DFT results

MACE-MPA-0 (machine-learned potential) predicts that a neutral Rh-on-Ir antisite (site 1 of 2) in Y2Ir4RhB4 (Fmmm) (33-atom cell, from the pure elements) has a formation energy of -0.11 eV.

r2SCAN meta-GGA predicts that a neutral Sn vacancy (site 1 of 3) in AuCu2Sn3 (P-3m1) (36-atom cell, from the pure elements) has a formation energy of 1.56 eV.

PET-OMat-S (machine-learned potential) gives a neutral Rb vacancy (site 2 of 3) in rhombohedral Rb3BiF6 (R3) (pure-element reservoirs, 30-atom supercell) a formation energy of 4.34 eV.

WC predicts that a neutral Sb vacancy in tetragonal Ga3As2Sb (P-4m2) (pure-element reservoirs, 24-atom supercell) (remark: doubtful: it includes the strain energy of another functional's geometry) has a formation energy of 2.37 eV.

DFT (PBEsol) gives a neutral La vacancy (next to 7 Ga and 4 La) in La3Ga3Al (P-1) (28-atom cell, from the pure elements) a formation energy of 2.78 eV.

r2SCAN meta-GGA predicts that a neutral Zr antisite on the Hf site (site 2 of 3) in trigonal Hf3ZrC2Sn2 (P3m1) (pure-element reservoirs, 32-atom supercell) has a formation energy of -0.11 eV.

PET-OMat-S (machine-learned potential) predicts that a neutral C vacancy (site 3 of 4) in monoclinic ZrTa5C6 (P2/m) (pure-element reservoirs, 24-atom supercell) has a formation energy of 0.45 eV.

r²SCAN+D3(BJ) gives a neutral O vacancy (site 2 of 2) in rhombohedral TiVO3 (R32) (pure-element reservoirs, 40-atom supercell) a formation energy of 6.14 eV.

DFT (PBEsol) gives a neutral Ag-on-Mg antisite in CsMgAgSe2 (C2/m) (30-atom cell, from the pure elements) a formation energy of 2.92 eV.

PET-OMAD-S (machine-learned potential) predicts that a neutral Te-on-Sb antisite in Y8SnSb3Te4 (R-3m) (32-atom cell, from the pure elements) has a formation energy of -0.37 eV.

DFT (PBEsol) gives a neutral Al vacancy in monoclinic MnAlB (C2/m) (pure-element reservoirs, 36-atom supercell) a formation energy of 2.18 eV.

MS1 predicts that a neutral Ir-on-Al antisite in Ti2Fe2IrRhAl2 (P-4m2) (32-atom cell, from the pure elements) (remark: doubtful: it includes the strain energy of another functional's geometry) has a formation energy of 3.56 eV.